Computed values

crystal  system  functional  remark  phonon thermal conductivity at 300 K with defect-induced force-constant changes but no mass difference [W/m·K]
4H-SiC  scandium substitutional on carbon (Sc<sub>C</sub>), Sc_C(h) in 4H, charge state +3, 2 unpaired e⁻, off-center, interstitial–vacancy-pair-like, phonon scattering by free carriers omitted, N = 1×10^20 cm^-3, orientationally averaged  r2SCAN + T-matrix and Boltzmann transport  this method missed its lab check on dopants that give free carriers; the defect's scattering is probably a little low; leaves out scattering by the defect's spin or reorientation  151